First-principles data

formula  symmetry  case  functional  remark  substitution energy E_sub [eV]
MoVC  No. 29  substitutional phosphorus impurity at the carbon site (P_C), 1/8 substitution  PET-MAD-S 1.6 (machine-learned potential)  -  1.1
CaMoO4  C2/c  Re substituting for Mo, 1 in 4  HSE06  -  2.3
wolframite-type WMgO4  No. 13  substitutional indium impurity at the magnesium site (InMg), 1/4 substitution  HSE06  doubtful: it includes the strain energy of another functional's geometry  4.4
CsCl-type RuV  -  substitutional tin impurity at the vanadium site (Sn_V), 1/16 substitution  PET-OMat-S (machine-learned potential)  -  0.2
HfPt9Sn2  P4/mmm  Cu substituting for Pt (site 3 of 4), 1 in 36  r2SCAN  -  0.3
AgCo4Hf  No. 216  substitutional aluminum impurity at the cobalt site (AlCo), 1/16 substitution  HSE06  -  -0.8
Al2InScN4  No. 156  substitutional oxygen impurity at the nitrogen site (ON) (site 1 of 8), 1/32 substitution  LDA  doubtful: it includes the strain energy of another functional's geometry  -2.2
CuPN2  No. 122  substitutional iridium impurity at the copper site (IrCu), 1/10 substitution  r2SCAN  -  3.8
Sn2Cu2AgNi3  No. 115  substitutional platinum impurity at the silver site (PtAg), 1/4 substitution  HSE06  doubtful: it relaxed to a cell whose proportions differ from the given one's by over 8%  -1.3
ZnTi2N  No. 194  substitutional lead impurity at the titanium site (PbTi), 1/16 substitution  optB88-vdW  doubtful: it includes the strain energy of another functional's geometry  3.4
InGa3Te3Se  P3m1  S substituting for Se, 1 in 4  HSE06+D3(BJ)  doubtful: it includes the strain energy of another functional's geometry  -0.1
Cd3MgTe4  No. 38  substitutional copper impurity at the cadmium site (CuCd) (site 1 of 2), 1/12 substitution  WC  -  1.5
elpasolite CeNaCs2Cl6  -  substitutional barium impurity at the cesium site (BaCs), 1/8 substitution  PET-OMat-S (machine-learned potential)  -  0.3
BaYB12  P4/mmm  O substituting for B (site 1 of 3), 1 in 24  r2SCAN+rVV10  doubtful: it includes the strain energy of another functional's geometry  -0.5
AlRbCs2Cl6  No. 225  substitutional strontium impurity at the rubidium site (SrRb), 1/4 substitution  r2SCAN+D3(BJ)  -  1.1
In2Ga3Sb5  F222  Sn substituting for Sb (next to 4 Ga and 2 Sb), 1 in 15  r2SCAN+SOC  doubtful: it includes the strain energy of another functional's geometry  0.1
Ag2TeSe4  No. 55  substitutional phosphorus impurity at the selenium site (PSe) (2-fold site), 1/16 substitution  r2SCAN  doubtful: the cells may differ in a second way, such as a distortion that only some of them made, so their differences needn't come from the stated change  -0.1
CuCoIrSi  No. 216  substitutional palladium impurity at the copper site (PdCu), 1/8 substitution  rMS-RPBEl  doubtful: it includes the strain energy of another functional's geometry  1.0
ZnCu2SiO4  No. 12  substitutional sulfur impurity at the oxygen site (SO) (4-fold site), 1/16 substitution  SOGGA11  doubtful: it includes the strain energy of another functional's geometry  2.9
Na2RbCsS2  No. 99  substitutional lead impurity at the sodium site (PbNa), 1/8 substitution  HSE06  -  2.9
In3N2P  No. 1  substitutional sulfur impurity at the nitrogen site (SN) (site 2 of 4), 1/16 substitution  HSE06  doubtful  -1.5
In3RuBa  No. 166  substitutional iridium impurity at the ruthenium site (IrRu), 1/7 substitution  SevenNet-l3i5 (machine-learned potential)  -  -0.6
NaICl2  No. 166  substitutional tellurium impurity at the iodine site (TeI), 1/7 substitution  MACE-MPA-0 (machine-learned potential)  doubtful: it relaxed to a cell whose proportions differ from the given one's by over 8%  1.1
Nb13Ta3  No. 38  substitutional scandium impurity at the tantalum site (ScTa) (next to 6 Nb and 2 Ta), 1/6 substitution  HSE06  -  0.7
La2AsSb  No. 166  substitutional tin impurity at the antimony site (SnSb), 1/7 substitution  PBEsol  -  1.5
Ru2PtNiAl4  P4mm  Mn substituting for Ru (14-fold site), 1 in 8  HSE06  -  1.2
In2Rh3Ti  No. 123  substitutional tantalum impurity at the titanium site (TaTi), 1/4 substitution  SCAN+rVV10  doubtful: it includes the strain energy of another functional's geometry  1.0
Zn2Pd5Si  No. 55  substitutional copper impurity at the zinc site (CuZn), 1/8 substitution  PBEsol  -  0.9
L12 AuCu3  Pm-3m  Co substituting for Au, 1 in 8  PBEsol  -  0.9
T′-phase CuLa2O4  -  substitutional vanadium impurity at the copper site, 1/5 substitution  HSE06  doubtful: it includes the strain energy of another functional's geometry  -4.7
Al3P2Sb  No. 119  substitutional silicon impurity at the aluminum site (SiAl) (next to 2 P and 2 Sb), 1/15 substitution  r2SCAN-L  doubtful: it includes the strain energy of another functional's geometry  2.0
wurtzite BP  -  substitutional chromium impurity at the boron site (CrB), 1/36 substitution  PET-OMat-S (machine-learned potential)  -  3.4